Calculated properties

Ta5VPd2 in P-4m2, #115 / MACE-MPA-0 (machine-learned potential) (remark: without LO-TO splitting) / highest zone-center phonon frequency 152 cm⁻¹
BaPb2GaO4F in I4/mcm, #140 / HSE06 / theoretical smallest direct gap 3.149 eV
VBiO3 in Pm-3m, on the lattice of AlBiO3 / r2SCAN / density of states within about 0.2 eV of the Fermi level 0.621 states/eV per atom / spin polarisation near the Fermi level 76.87 %
Cs2NaTa3O9 in P-3m1, #164 / PBEsol / shear modulus (Hill average) 121.7 GPa / Young's modulus (Hill average) 302.7 GPa / elastic constant C11 359.4 GPa / elastic constant C12 110.4 GPa / elastic constant C13 125.6 GPa